Cs2InCl5 (space group I4mm), Cd substituting for In, 1 in 4
functional: r2SCAN
a: 7.680 Å
unit-cell edge length c: 9.804 Å
mean dopant–neighbour distance over the 5 closest atoms: 2.510 Å
atomic volume change ΔΩ/Ω0: -0.702 %

trigonal intermetallic PdNiIn2Bi(11-20) (space group P3m1), 4.5 Å thick layer
functional: r2SCAN
surface energy per unit area: 0.63 J m⁻²

UCo2Si2 (space group Fmmm), neutral U vacancy, 30-atom cell, from the pure elements
functional: PBEsol
remark: doubtful
E_f: 3.28 eV

tetragonal zirconium monosulfide (ZrS) (space group P4/nmm), Bi_Zr, 1/16 substitution
functional: LDA
N(E) within ~0.4 eV of EF: 0.593 states/eV per atom

tetragonal hafnium diantimonide (HfSb2) (space group I4/mcm), Ta_Hf, 1/8 substitution
functional: r²SCAN+SOC
N(E) within ~0.4 eV of EF: 0.341 states/eV per atom

B2 cobalt aluminide, Au_Al, 1/16 substitution
functional: HSE06
remark: doubtful: it includes the strain energy of another functional's geometry
substitution energy E_sub: 2.97 eV

tetragonal barium indium antimonide BaIn2Sb (space group P4mm), neutral In_Ba, 32-atom supercell
functional: r2SCAN
N(E) within ~0.4 eV of EF: 0.228 states/eV per atom

Ti6MoCo5 (space group Cmmm), (010) surface, 18.8 Å film
functional: r2SCAN
vacuum work function: 4.35 eV

monoclinic hafnium tantalum vanadium silicide HfTaVSi6 (space group P2), As_Si (next to 1 Hf, 5 Si, 1 Ta and 3 V), 1/24 substitution
functional: SevenNet-0 (machine-learned potential)
substitution energy E_sub: 0.23 eV

monoclinic InSb3S6 (space group P21/m)
functional: rVV10
K0: 24 GPa

tetragonal intermetallic Mg2ZrPt9 (space group P4/mmm), Pd_Pt (site 1 of 4), 1/18 substitution
functional: TM
remark: doubtful: it includes the strain energy of another functional's geometry
substitution energy E_sub: 0.24 eV

tetragonal intermetallic TiMo5Al2 (space group P-4m2), neutral Ti_Al, 32 atoms per supercell, pure elements as reference
functional: PBEsol
E_f: 0.65 eV